Simulation summary

Si diffusion along the coincidence interface of Mo(001) with TiN(001) (commensurate 8:9 interface supercell, rotated 45°, TiN strained -0.7%/-0.7%) was studied in DFT-PBEsol (remark: the same calculation in r2SCAN missed its lab check; an idealized interface), where its ΔE_sub of Si relative to the most stable Si state there equals 0.00 eV, its energy of the Si_Mo–v_Mo pair above the most favourable Si configuration there equals 0.87 eV and its energy difference between the Si interstitial or interstitialcy and the most stable state of Si there equals 1.57 eV.

Within CCSD(T)//ωB97X-D3(BJ), the gas-phase dissociative electron attachment e⁻ + Se(NHMe)(NEtMe) → Se(NEtMe) + NHMe⁻ (remark: not checked against measurements) is found to have a minimum energy thermochemically required for the reaction at 0 K of 1.63 eV.

Within DFT-r2SCAN, a nearest-neighbor Si_In–Mg_In pair in ZB InP (charge 0, Cs symmetry, local vibrational mode: the 6th highest of 12 found about its light atoms) (remark: further local modes may be missing; may lie within the host's longitudinal optical band) is found to have a greater of the fractional contributions to the mode kinetic energy from the 2 P neighbours 2.51 Å away from the Mg of the defect of 0.05, a lesser of the fractional contributions to the mode kinetic energy from the 2 P neighbours 2.51 Å away from the Mg of the defect of 0.05, a greater of the fractional contributions to the mode kinetic energy from the 2 P neighbours 2.32 Å away from the Si of the defect of 0.02 and a lesser of the fractional contributions to the mode kinetic energy from the 2 P neighbours 2.32 Å away from the Si of the defect of 0.02.

Within PBEsol ΔSCF on HSE06 geometries, an N atom (bonded to 4 Si at 1.82 to 2.02 Å; 4.6 Å from the defect's centre; 5.5 Å into the amorphous Si3N4 from the interface at the N face (000-1) of GaN) at an N vacancy (charge +3; 5.1 Å into the amorphous Si3N4 from the interface at the Ga face (0001) of GaN) in a stack of GaN capped with Si3N4 on its polar surfaces (remark: atoms' shifts narrowly missed their lab check; one small model of the interface; includes a wider rearrangement of the stack; a lower structure may be missing; includes this model's interface dipole) is found to have a ΔE_B(N 1s) with respect to the mean E_B inside the GaN without the defect of 1.90 eV, a ΔE_init(N 1s) relative to the mean binding energy inside defect-free GaN of 1.52 eV and a screening contribution to the N 1s core-level shift, referenced to the average inside the GaN without the defect of 0.38 eV.

Cl-doped amorphous In-Zn-O (one Cl_O, In:Zn = 2:1) (O site initially coordinated by four In (2.05, 2.10, 2.20, 2.34 Å), Fermi level at the CBM, chemical potentials from ½Cl2 and ½O2) was studied in HISS (remark: a learned potential made the glass; not checked against measurements; one site in one model), where its defect formation energy, q = +1 equals 1.27 eV.

the oxidation of the Ge–Se bond in the GeSe cluster model GeH2(OH)-SeGeH3 by Br2 in aqueous solution (stepwise oxidation mechanism, 3 additional explicit waters, etchant concentration 1 mol/L) was studied in ωB97M-V/SMD//B3LYP-D4 (remark: this method missed its lab check), where its electronic energy of the intermediate relative to separated reactants, bond intact equals -68.5 kJ mol⁻¹ and its ΔE_elec of the product complex vs. separated reactants equals -145.4 kJ mol⁻¹.

Within HSE06-D3(BJ)//r2SCAN+rVV10 with a ωB97M-V cluster correction, the etch step (*N)2SiF2 + PF3(g) → (*N)SiF3 + *N(PF2) (PF3 breaking the Si-N back bond; once the site has reacted with 1 HF; the site also has a dative bond to *NH2) on β-Si3N4(0001) with a mixed termination of 6.0 NH2 nm⁻² and 6.0 NH nm⁻² (supercell cross-section 1.50 nm²) (remark: r2SCAN+rVV10 missed its lab check on barriers; other bonds change too) is found to have an E(TS) − E(adsorbed reactants) of 2.35 eV, a ΔE_TS vs. isolated reactants of 1.92 eV and a reverse barrier from an intermediate of 1.53 eV.

Within PBEsol on HSE06 geometries, a nearest-neighbor Si_Hf–Nb_Hf pair in monoclinic HfO2 (charge -2, spin 1/2, about C1 symmetry, nucleus: Hf with 7 O at 2.04 to 2.23 Å, 5.21 Å from the atom with the most spin) (remark: may be spin-contaminated) is found to have an integrated spin magnetization in the atom's Voronoi volume of -0.010 electrons.

Within DFT-r2SCAN, a Zn atom (neighbours O at 2.02, 2.06, 2.07 and 2.12 Å; H at 1.72 Å; nearest metal Zn at 2.82 Å; 1.72 Å from the defect) at an O vacancy with one H 4.4 Å away (charge +1; as H on metal; the missing O was bonded to 2 Ga and 1 Zn; the metals nearest to the vacant site are Ga at 1.8 Å, Ga at 2.0 Å, Zn at 2.7 Å, Zn at 2.9 Å and Zn at 3.2 Å) in amorphous InGaZnO4 (cooled at 3 K/ps) (remark: not checked against measurements; a learned potential made the glass; without the cell's charged background, about 0.2 eV higher per unit of positive charge; with the core hole its sign may differ) is found to have a Zn 1s binding energy shift without final-state effects, relative to the Zn average in the defect-free film of 0.20 eV and an initial-state Zn 1s core-level binding energy shift relative to the same atom in the defect-free structure of -0.18 eV.

Within DFT-r2SCAN, Al on Zr's site next to La on Zr's site in monoclinic ZrO2 [P21/c] (charge -2) is found to have a Bader charge of one O atom 3.1 Å from the defect center of -1.42 e, a Bader charge of one O atom 3.2 Å from the defect center of -1.35 e, an average partial charge from Bader analysis of 2 oxygen atoms 3.3 Å away from the defect center of -1.29 e, a q_Bader(O) for one atom 3.4 Å from the defect center (lower of 2 distinct values at this distance) of -1.43 e, a Bader charge of one O atom 3.4 Å from the defect center (higher value of the 2 types at that distance) of -1.29 e and a Bader charge of one O atom 3.8 Å from the defect center of -1.42 e.

Within DFT-r2SCAN, B on Be's site in wurtzite BeO [P63mc] (charge +1, C3v symmetry, atom: the defect's B, with 4 O as neighbours) is found to have an Einstein wavenumber ν̃_E in the stiffest direction with the remaining atoms held fixed of 837 cm^-1, a middle principal Einstein frequency of the atom with the rest of the lattice held fixed of 837 cm^-1 and a lowest principal Einstein frequency of the atom with the rest of the lattice held fixed of 822 cm^-1.

Sc impurity in cubic Ru1 Ti1 [Pm-3m, #221] (element-rich limits at μ_i = μ_i(pure element) or where a vacancy formation energy reaches zero, other compounds neglected) was studied in optB86b-vdW on r2SCAN geometries (remark: the same calculation in r2SCAN missed its lab check; this route is in doubt), where its Q (V_Ti mechanism, equilibrium, Ru-rich, from the most stable site) equals 4.53 eV and its equilibrium activation energy Q for diffusion via Ti vacancies in the Ti-rich limit, measured from its lowest-energy site equals 6.06 eV.

IrOCp adsorbed on Ir(100) was studied in r2SCAN+rVV10//rev-vdW-DF2 (remark: the same calculation in rev-vdW-DF2 missed its lab check; an adsorbate's ring lies on the surface, and has nearly left its metal; some starts fell apart, so it may be short-lived), where its formation energy ΔE_f with respect to solid iridium and gaseous CH4, H2O and H2 equals 5.00 eV.

An O atom (bonded to 1 Ga and 2 Zn; 3.01 Å from the defect) at an O vacancy holding one H (charge +1; as H on metal; the missing O was bonded to 1 Ga and 3 Zn; nearest metals Zn at 1.7 Å, Zn at 2.1 Å, Zn at 2.2 Å, Ga at 3.0 Å and Zn at 3.4 Å) in amorphous Ga-Zn oxide (Ga:Zn = 1:5) was studied in LAK on r2SCAN geometries (remark: such values missed their lab check; a learned potential made the glass), where its NQCC C_Q for ¹⁷O equals -4.42 MHz.

Within DFT-HSE06, a nearest-neighbor H_i–v_Al pair in theta-Al2O3 [C2/m, #12] (charge -1, spin 1/2, on the Al site with 4 O at a mean 1.77 Å, about Cs symmetry, nucleus: Al with 6 O at 1.85 to 2.04 Å, 1.89 Å from the atom with the most spin, mean of 2 alike) (remark: the isotropic part lacks core polarization) is found to have an a_iso(²⁷Al) of -24.5 MHz and an axial part b of the aluminum-27 hyperfine interaction (A∥ = A_iso + 2b) of 1.22 MHz.

Within r2SCAN+rVV10, adsorbed Re cluster of size n = 3 on an isolated MoS2 monolayer with a 1/16 fraction of S vacancies in its top S plane (remark: this method missed its lab check; reactions weren't searched for, so a lower one may exist) is found to have an energy of the configuration with broken surface bonds relative to the lowest-energy intact one of -1.81 eV.